First-principles data

crystal, space group, theory, result
monoclinic intermetallic Sc2Pd2GaAl3, Cm, DFT (r2SCAN), C44 93.2 GPa; C55 69.4 GPa; C66 44.5 GPa; C15 -1.8 GPa; C25 3.1 GPa; C35 0.7 GPa
monoclinic intermetallic Ca2PtAg, P21/m, DFT (r2SCAN), C46 -1.7 GPa
monoclinic scandium bismuth selenide Sc3Bi2Se, C2/m, r²SCAN+rVV10, C46 18.3 GPa
tetragonal lanthanum palladium copper germanide La2Pd3CuGe4, P-4m2, DFT (r2SCAN), C11 179 GPa; C12 61.2 GPa; C13 96.2 GPa; C33 157 GPa; C44 51.0 GPa; C66 30.4 GPa
rhombohedral Ca3TeO6, R3, DFT (r2SCAN), C15 11.1 GPa
orthorhombic intermetallic YPdGa2, Cmcm, DFT (r2SCAN), C44 62.5 GPa; C55 80.6 GPa; C66 43.3 GPa
cubic intermetallic CrFe4Rh, F-43m, DFT (r2SCAN), C11 247 GPa; C12 119 GPa; C44 114 GPa
orthorhombic MnCrSb2O8, Cmmm, r²SCAN+U, C11 502 GPa; C12 18.1 GPa; C13 145 GPa; C22 313 GPa; C23 123 GPa; C33 480 GPa